Computed values

MgCd3S3Se (space group Pmmm) / r2SCAN meta-GGA / heat of formation -0.9 eV atom⁻¹
ordered La₃MnIn₀.₅Ga₀.₅S₇ (space group P3) / MACE-MPA-0 (machine-learned potential) (remark: not the ground state) / heat of formation -1.6 eV atom⁻¹
TiVO4 (space group P212121) / WC (remark: doubtful: it includes the strain energy of another functional's geometry) / heat of formation -2.9 eV atom⁻¹
scheelite-type BaWO₄ (space group I4₁/a) / DFT (PBEsol) / heat of formation -2.7 eV atom⁻¹ [lab value: formation enthalpy -407.7 kcal/mol (298 K)]
Ga₂GeS (space group I-42d) / PBEsol+D3 (remark: doubtful: it includes the strain energy of another functional's geometry) / heat of formation -0.4 eV atom⁻¹
CuP4 (space group P21/c) / MACE-MPA-0 (machine-learned potential) / heat of formation -0.1 eV atom⁻¹
ordered PbS₀.₅Se₀.₅ (space group Cm) / DFT (PBEsol) / heat of formation -0.5 eV atom⁻¹
ordered Sr₀.₅Ca₀.₅ZnCl₄ (space group I-4) / DFT (PBEsol) / heat of formation -1.8 eV atom⁻¹
NiNbGe₂ (space group P4/nmm) / HSE06 hybrid DFT (remark: doubtful: it includes the strain energy of another functional's geometry) / heat of formation -0.4 eV atom⁻¹
SrCa₃MgIn₃ (space group R3m) / r²SCAN+SOC (remark: doubtful: it includes the strain energy of another functional's geometry) / heat of formation -0.5 eV atom⁻¹
Rh4NiIn5 (space group P4/mmm) / r²SCAN+rVV10 / heat of formation -0.4 eV atom⁻¹
TaW₆ (space group R-3) / r2SCAN meta-GGA / heat of formation -0.1 eV atom⁻¹